Computed values

HfNi9Zn2 (P4/mmm) | DFT-r2SCAN | density of states at the Fermi level 0.60 per eV per atom
Li₂MgPt₂Si₂ (R3̄m) | DFT-r2SCAN | density of states at the Fermi level 0.26 per eV per atom
BaCa₃Pd (Cm) | DFT-r2SCAN | density of states at the Fermi level 0.69 per eV per atom
La₃NiCu₃ (C2/m) | DFT-r2SCAN | density of states at the Fermi level 0.59 per eV per atom
Zr₆C₂N (P4₂/mnm) | DFT-r2SCAN | density of states at the Fermi level 0.65 per eV per atom
Ta₃VMo (C2/m) | DFT-r2SCAN | density of states at the Fermi level 0.80 per eV per atom
CaMgIr₄ (F4̄3m) | DFT-r2SCAN | density of states at the Fermi level 0.55 per eV per atom
AgAl (P-6m2) | DFT-r2SCAN | density of states at the Fermi level 0.22 per eV per atom
LiGd₂IrO₆ (P2₁/c) | DFT-r2SCAN | density of states at the Fermi level 0.066 per eV per atom
Au2Zn2Sb (I4/mmm) | DFT-r2SCAN | density of states at the Fermi level 0.35 per eV per atom
Gd₃MgPdCd₂Ga₂ (Amm2) | DFT-r2SCAN | density of states at the Fermi level 0.51 per eV per atom
Ba2ScPt4Sn3 (P-4m2) | DFT-r2SCAN | density of states at the Fermi level 0.49 per eV per atom
Ge5Se4S (C2/m) | DFT-r2SCAN | density of states at the Fermi level 0.001 per eV per atom
FeNiPt (Amm2) | DFT-r2SCAN | density of states at the Fermi level 0.59 per eV per atom
LaCuAs₂ (P4/nmm) | DFT-r2SCAN | density of states at the Fermi level 0.23 per eV per atom
MgIn3Bi (P-1) | r2SCAN+rVV10 | density of states at the Fermi level 0.39 per eV per atom